Calculated properties

Crystal & Space group & Case & Theory & Remark & Result \\
\hline
HfRhGe (hafnium rhodium germanide) & P$\bar{6}$2m & - & DFT (PBEsol) & - & calculated E$_g$ 0.00 eV \\
intermetallic HfZrBi & I4mm & (1 0 0)-oriented surface, 11.2 Å slab & r²SCAN+SOC & - & surface energy 1.56 J/m^2 \\
ScIn6AlN8 & C2/m & Cd substituting for In (site 2 of 3), 1 in 12 & r²SCAN+rVV10 & doubtful & total spin magnetic moment of the cell 0.487 Bohr magnetons; maximum local spin moment 0.081 Bohr magnetons \\
intermetallic MnFe$_3$Co$_2$ & Cmmm & - & r²SCAN+rVV10 & - & electronic density of states near the Fermi level (within about 0.2 eV) 0.519 states/eV per atom; spin polarization near the Fermi level -43.20 %; maximum local spin moment 3.238 Bohr magnetons \\
intermetallic IrCo$_2$Al & P4/mmm & (1 1 0)-oriented surface, 7.4 Å slab & HSE06 hybrid DFT & - & spin polarization near the Fermi level 16.08 %; maximum local spin moment 1.901 Bohr magnetons \\
LaCrOSe$_2$ & C2/m & platinum-for-chromium substitution (12-fold site), site fraction 1/6 & DFT (PBEsol) & - & electronic density of states near the Fermi level (within about 0.4 eV) 0.190 states/eV per atom; spin polarization near the Fermi level 5.94 %; total spin magnetic moment of the cell 15.48 Bohr magnetons; maximum local spin moment 2.885 Bohr magnetons \\
Mg3In & P63/mmc & neutral Mg vacancy, 24-atom cell, In-rich & SevenNet-0 (machine-learned potential) & - & formation energy 0.30 eV \\
TiAl$_3$N$_4$ (titanium aluminum nitride) & I4/mmm & lead-for-titanium substitution, Pb doping level: 20% & BEEF-vdW & - & electronic density of states near the Fermi level (within about 0.4 eV) 0.292 states/eV per atom \\
YMoN$_3$ (yttrium molybdenum nitride) & Ama2 & (1 0 0)-oriented surface, 11.2 Å slab & r²SCAN+SOC & - & ionization potential (IP) 4.63 eV \\
In$_2$Al$_3$PAs$_4$ & R3m & neutral aluminum-site vacancy (next to 3 As and 1 P), 40 atoms/cell & DFT (PBEsol) & doubtful & total spin magnetic moment of the cell 1.073 Bohr magnetons \\
Heusler NbCo$_2$Al & - & tin-for-niobium substitution, site fraction 1/8 & r2SCAN meta-GGA & - & electronic density of states near the Fermi level (within about 0.4 eV) 0.251 states/eV per atom; spin polarization near the Fermi level 89.67 %; total spin magnetic moment of the cell 15 Bohr magnetons; maximum local spin moment 1.216 Bohr magnetons \\
intermetallic Ir$_3$Zn$_7$ & P$\bar{1}$ & mercury-for-zinc substitution (site 4 of 4), site fraction 1/21 & r2SCAN meta-GGA & - & substitutional energy 1.05 eV \\
Zr$_6$C$_2$N & P4$_2$/mnm & (1 1 0)-oriented surface, 7.7 Å slab & HISS & - & work function 3.32 eV \\
tetragonal SnCuAg2Se4 (100) surface & I-42m, No. 121 & 5.7 Å film & HSE06 hybrid DFT & - & work function 5.38 eV \\
MgRhZn & I4/mmm & (001) surface, 20.4 Å film & r2SCAN meta-GGA & doubtful & electronic density of states near the Fermi level (within about 0.2 eV) 0.416 states/eV per atom \\
intermetallic CoCu$_2$Al$_2$ & I4mm & - & HISS & - & electronic density of states near the Fermi level (within about 0.2 eV) 0.233 states/eV per atom; spin polarization near the Fermi level -29.43 %; maximum local spin moment 1.766 Bohr magnetons \\
TiMoS$_2$Te$_2$ & P$\bar{6}$m2 & neutral tellurium-on-titanium antisite defect, 24 atoms/cell & r²SCAN+D3(BJ) & - & electronic density of states near the Fermi level (within about 0.4 eV) 0.455 states/eV per atom; total spin magnetic moment of the cell 0.009 Bohr magnetons; maximum local spin moment 0.001 Bohr magnetons \\
Cs2MnCl6 & Fm-3m & neutral Cl vacancy, 36-atom cell & DSH & doubtful & calculated width of the largest electronic gap close to E$_F$ 3.206 eV \\
Hg3ZnSe2Te2 & R3m & (11-20) surface, 8.8 Å film & GAM & doubtful: it includes the strain energy of another functional's geometry & surface energy 0.02 J/m^2 \\
intermetallic SrPtIn & P2$_1$3 & - & PET-OMat-S (machine-learned potential) & - & softest optical mode frequency at q = 0 (negative if unstable) 34.96 cm⁻¹ \\
BiSb3SeTe5 & Imm2 & - & OFR2 & - & electronic density of states near the Fermi level (within about 0.4 eV) 0.590 states/eV per atom \\
Sr$_3$As$_2$ (strontium arsenide) & Immm & (0 1 0)-oriented surface, 11.9 Å slab & r2SCAN meta-GGA & - & E$_{vac}$ − E$_{CBM}$ 2.60 eV \\
ScAl2Si & P4/mmm & In substituting for Al, 1 in 16 & DFT-LDA & doubtful: it includes the strain energy of another functional's geometry & substitutional energy 0.44 eV \\
intermetallic Nb$_5$Cr$_4$Fe & P4/mmm & (1 0 1)-oriented surface, 12.0 Å slab & SevenNet-l3i5 (machine-learned potential) & - & surface energy 2.28 J/m^2 \\
Ba2Mg4AgAuSi2 & Amm2 & - & r2SCAN meta-GGA & - & electronic density of states near the Fermi level (within about 0.4 eV) 0.406 states/eV per atom; BaMg$_2$AuSi–BaMg$_2$AgSi mixing energy (I4mm endmembers as reference) -0.259 meV per atom \\
CdNiC$_2$O$_6$ & R$\bar{3}$ & lithium-for-nickel substitution, site fraction 1/7 & DFT (PBEsol) & - & total spin magnetic moment of the cell 11 Bohr magnetons; maximum local spin moment 1.491 Bohr magnetons \\
SnSi2O6 & C222 & - & rigid-ion Morse (force field) & doubtful: the cell and its end members may not have kept one structure & SiO$_2$–SnO$_2$ mixing energy (P6222 endmembers as reference) 15.36 meV per atom \\
CsCl-type RuSi & Pm-3m & Sb substituting for Ru, 1 in 16 & SCAN & - & electronic density of states near the Fermi level (within about 0.4 eV) 0.239 states/eV per atom \\
RbScS$_2$ (rubidium scandium sulfide) & - & (11$\bar{2}$0) thin film, thickness t ≈ 10 Å & DFT (PBEsol) & - & E$_{vac}$ − E$_{CBM}$ 2.63 eV \\
Mo$_2$Co$_3$Si$_4$ (molybdenum cobalt silicide) & Imm2 & (0 1 0)-oriented surface, 17.3 Å slab & PBEsol+DMFT & - & calculated E$_g$ 0.00 eV \\
AuAgIn4 & P4/mmm & - & PET-MAD-S 1.6 (machine-learned potential) & - & bulk modulus K 56 GPa \\
Cs$_2$In$_2$As$_2$O & C2/m & (0 1 0)-oriented surface, 4.3 Å slab & r2SCAN meta-GGA & - & surface energy 0.42 J/m^2 \\